{"compound": "a-InGaZnO₄ at a low density of 4.75 g/cm³", "system": "O atom (bonded to 1 In and 3 Zn; 2.75 Å from the defect) at an O vacancy holding two H (charge 0; as two H on metals; the missing O was bonded to 1 Ga and 2 Zn; nearest metals Ga at 1.8 Å, Zn at 2.0 Å, Zn at 2.8 Å, In at 2.9 Å and Ga at 3.7 Å)", "method": "LAK on r²SCAN geometries", "remark": "such values missed their lab check; a learned potential made the glass", "quadrupole coupling C_Q of ¹⁷O [MHz]": -1.87}